Computed values

Within DFT (r2SCAN), hexagonal Fe3Ni17Ge4 (P-62m) is found to have a mean atomic volume of 11 Å³ per atom.
Within r²SCAN+U, monoclinic SrNi2O4 (P2_1/m) is found to have a shear modulus G of 55 GPa and a tensile modulus of 144 GPa.
CuIn3Si2 (P-1) was studied in DFT (r2SCAN), where its mean atomic volume equals 22 Å³ per atom.
monoclinic CaRuInGe2 (C2/m) was studied in DFT (r2SCAN), where its D_calc equals 6.30 g/cm3, its energy above the convex hull of competing phases equals 32 meV atom⁻¹, its energy of cohesion equals 4.17 eV/atom and its density of states at the Fermi energy equals 0.20 per eV per atom.